Calculated properties

| formula | space group | functional | remark | hole effective mass mh* harmonically averaged over directions [mₑ] |
|---|---|---|---|---|
| RuO4 | C2/c | rev-vdW-DF2 | doubtful | 4.448 |
| Mg₆ZnO₇ | R3̄m | PBE | - | 1.694 |